Computed values

crystal  system  theory  remark  C_Q (e²qQ/h) of ⁷¹Ga [MHz]
a-InGaZnO₄ obtained at a quenching rate of 270 K ps⁻¹  Ga atom (bonded to 4 O at 1.84 to 1.92 Å), quenched structure 8, no defects  LAK on r²SCAN geometries  such values missed their lab check; a learned potential made the glass; the sign means little, as η is near 1  -10.5